{"compound": "calcium lanthanum aluminum oxide (CaLaAlO4)", "space_group": "#107", "method": "DFT (r2SCAN)", "volumetric mass density [g/cm3]": 5.30, "E_coh [eV atom⁻¹]": 6.47}
{"compound": "Tl-Pb compound Tl7Pb5", "space_group": "#25", "method": "DFT (r2SCAN)", "volumetric mass density [g/cm3]": 11.13, "ΔE vs. competing phases [meV atom⁻¹]": 9, "E_coh [eV atom⁻¹]": 2.40, "electronic density of states at the Fermi level N(EF) [per eV per atom]": 0.42}
{"compound": "zirconium telluride (ZrTe4)", "space_group": "#11", "method": "r2SCAN+rVV10", "volumetric mass density [g/cm3]": 5.93, "ΔE vs. competing phases [meV atom⁻¹]": 24, "E_coh [eV atom⁻¹]": 3.82}
{"compound": "alpha-lithium metaaluminate", "space_group": "#166", "experiment": "density = 3.401 g/cm³ (α)", "method": "DFT (r2SCAN)", "volumetric mass density [g/cm3]": 3.42, "ΔE vs. competing phases [meV atom⁻¹]": -82, "E_coh [eV atom⁻¹]": 5.68}